Calculated properties

When a C–C defect pair (C(B)–C(N)) in h-boron nitride (at the measured lattice, charge -1, spin 1/2, about C2v symmetry, nucleus: B with 3 N at 1.44 to 1.46 Å, 4.35 Å from the atom with the most spin) is calculated with PBEsol on HSE06 geometries, the isotropic component of the boron-11 hyperfine interaction is 1.06 MHz, the dipolar hyperfine coupling T of ¹¹B (A∥ = a_iso + 2T) is 0.90 MHz, the boron-11 quadrupole coupling constant (QCC) is 3.34 MHz and the net unpaired spin inside the atomic Voronoi polyhedron is 0.013 electrons.